DFT results

NaSbSSe (space group #160), H_i^{0}, 28-atom cell, chemical potentials of the pure elements by PBE (remark: doubtful) → E_form 1.15 eV
PdPtGe2 (space group #4), Pt_Ge^{0} (7-fold site), 32-atom supercell by optB88-vdW → mean density of states in a window of roughly ±0.4 eV centred on EF 0.356 states/eV per atom
Be4CdSe5 (space group #119), (100) surface, slab thickness = 7.4 Å by LAK (remark: doubtful: it includes the strain energy of another functional's geometry) → surface energy 0.43 J/m^2
AlAgCo (space group #156), (11-20) surface, slab thickness = 4.2 Å by PBE → vacuum work function 4.24 eV
GaAlNP (space group P3m1), neutral Ga vacancy, 36-atom cell by PBE → average outward movement of the atoms coordinating the defect site 0.270 Å, largest host-atom relaxation distance 0.453 Å
VGaC2 (space group #186), (10-10) surface, slab thickness = 5.7 Å by optB88-vdW → ionization potential 5.45 eV
AlB3P4 (space group #215) by PBE → VRH shear modulus G 104.1 GPa, Hill Young's modulus EH 246.2 GPa, stiffness matrix element C11 241.9 GPa, stiffness matrix element C12 72.68 GPa, stiffness matrix element C44 119.6 GPa
Hf3GeO8 (space group #215) by PBE0 → computed largest eigenvalue gap in the neighborhood of the Fermi level 6.758 eV, computed E_gap (HOMO-LUMO) 6.758 eV
Heusler MnCo2Ti, (110) surface, slab thickness = 8.3 Å by PBE (remark: doubtful) → net magnetization 1.11 μB per atom
Al2GaN3 (space group #36), V_N^{0} (site 3 of 3), 48-atom supercell by r2SCAN → net spin magnetic moment per cell 1 Bohr magnetons, maximum local spin moment 0.045 Bohr magnetons
LiMnAsO4 (space group I-4), (100) surface, 5.0 Å film by PBE → maximum local spin moment 4.403 Bohr magnetons
ordered MgSn0.25Si0.25Ge0.5O3 (space group #1) by PBEsol → V/N 11.0 Å³/atom
AlAsN2O (space group #9), (010) surface, slab thickness = 8.7 Å by HSE06@PBE → ionization potential 7.29 eV
Ir3NiGe2Si2 (space group #42) by r2SCAN (remark: doubtful: the cell and its end members may not have kept one structure) → ΔH_mix relative to Ni2GeSi (Pmm2) and Ir2GeSi (Pmm2) 3.357 meV per atom
HfZrN2 (space group P4/mmm), (110) surface, 6.8 Å film by LDA → mean density of states in a window of roughly ±0.2 eV centred on EF 0.317 states/eV per atom
W3NbSe8 (space group #25) by LDA (remark: doubtful: it includes the strain energy of another functional's geometry) → formation energy per atom -0.66 eV per atom
MnTiSr2O6 (space group #87), Mn_Ti^{0}, 40-atom supercell by LDA → average outward movement of the atoms coordinating the defect site -0.038 Å, largest host-atom relaxation distance 0.169 Å
bismuth oxyselenide (space group #139), (100) surface, slab thickness = 7.7 Å by LDA → E_vac − E_CBM 3.68 eV
FeLiN (space group #186), (11-20) surface, slab thickness = 8.8 Å by PET-OMat-S (machine-learned potential) → surface energy 1.16 J/m^2
ordered Cd0.25Mg0.75Se0.25Te0.75 (space group #25), V_Te^{0} (next to 1 Cd and 3 Mg), 32-atom supercell by PBE0 → computed largest eigenvalue gap in the neighborhood of the Fermi level 3.523 eV, computed E_gap (HOMO-LUMO) 3.523 eV
Cu4AuY (space group #216) by PBE → cell length a 7.146 Å
anti-Ruddlesden–Popper Ca4As2O, (100) surface, slab thickness = 9.0 Å by PBEsol → E_vac − E_CBM 2.29 eV
Rh5Ti3 (space group #55), Pd_Rh (next to 6 Rh and 6 Ti), 5% Pd doping by PBE (remark: doubtful: the average over energy may be far from the value at the Fermi level itself, and can even change the other way) → mean density of states in a window of roughly ±0.4 eV centred on EF 0.532 states/eV per atom
Hf2CSi (space group #31), (100) surface, slab thickness = 9.6 Å by PBE → vacuum work function 3.81 eV